[r²SCAN + Landauer transport] Sn at the Σ5 (310)[001] symmetric tilt grain boundary in bcc W, substituting for W, 6.3 solute atoms per nm² (remark: this method missed its lab check on pure metals' clean boundaries; the solute changed the boundary's structure; may not be converged): impurity-induced excess boundary resistance (resistance × area) = 1.87 fΩ m², specific resistance = 3.00 fΩ m², ⟨R⟩, average electron reflection probability = 72.3 %, area-normalised Landauer conductance, G/A = 0.2409 ×10¹⁵ S/m²